First-principles data

1. CsSrBr₂Cl (Cmcm, No. 63): r2SCAN with spin-orbit coupling spin splitting at the valence edge in r2SCAN 0.000 meV, Rashba coefficient of the valence edge in r2SCAN 0.00 eV Å, spin splitting at the conduction edge in r2SCAN 0.000 meV, Rashba coefficient of the conduction edge in r2SCAN 0.00 eV Å, valley splitting of the valence edge in r2SCAN 0.000 meV
2. MgReH₉ (magnesium rhenium hydride) (R3, No. 146): r2SCAN with spin-orbit coupling spin splitting at the valence edge in r2SCAN 48 meV, Rashba coefficient of the valence edge in r2SCAN 0.24 eV Å, share of the valence edge's spins on one axis in r2SCAN 100 %, spin splitting at the conduction edge in r2SCAN 0.000 meV, Rashba coefficient of the conduction edge in r2SCAN 0.03 eV Å